Simulation summary

- substitutional N on an O site near the amorphous HfO<sub>2</sub>/amorphous In<sub>3</sub>GaZn<sub>2</sub>O<sub>8</sub> interface, 0.5 Å from interface 1 on the amorphous In<sub>3</sub>GaZn<sub>2</sub>O<sub>8</sub> side: HISS (remark: one site in one model; a metastable level in HSE06; includes a wider rearrangement of the stack; its depth differs with its charge; the same calculation in HSE06 missed its lab check) +4/+3 CTL referenced to the VBM of amorphous In<sub>3</sub>GaZn<sub>2</sub>O<sub>8</sub> 1.89 eV
- substitutional N on an O site near the amorphous Al<sub>2</sub>O<sub>3</sub>/amorphous In<sub>3</sub>GaZn<sub>2</sub>O<sub>8</sub> interface, layer: amorphous In<sub>3</sub>GaZn<sub>2</sub>O<sub>8</sub>, distance from interface 1: 0.1 Å, bonded atoms: 1 Al + 1 Ga + 1 In: HISS (remark: one site in one model; the glass itself may hold the carrier; includes a wider rearrangement of the stack; an unsure charge correction; its depth differs with its charge; the same calculation in HSE06 missed its lab check) +3/-1 CTL referenced to the VBM of amorphous In<sub>3</sub>GaZn<sub>2</sub>O<sub>8</sub> 2.66 eV